| Crystal | Symmetry | System | Theory | Remark | Minimum Mg–As interatomic distance in charge state -1 [Å] | off-center displacement of Mg (charge state -1) [Å] |
|---|---|---|---|---|---|---|
| Al2SbAs | P-4m2 | Mg on Al's site, an ordered alloy | HSE06 | this charge state isn't settled | 2.59 | 0.08 |